Calculated properties

Within rev-vdW-DF2, the reaction CHC* + O* → C2* + OH* on the Ru(101̄5) surface (remark: not checked against measurements) is found to have a reaction energy at infinite separation of the adsorbed species of 0.38 eV.